DFT results

We ran DFT-r2SCAN on W_Si in silicon carbodiimide nitride (Si2CN4) in Aea2 and found that its d_min(W–N), q = +2 is 1.84 angstrom, its tungsten displacement from the lattice site in the +2 charge state is 0.07 angstrom, its d_min(W–N), q = +1 is 1.89 angstrom, its tungsten displacement from the lattice site in the +1 charge state is 0.19 angstrom, its d_min(W–N), q = 0 is 1.92 angstrom and its tungsten displacement from the lattice site in the 0 charge state is 0.29 angstrom.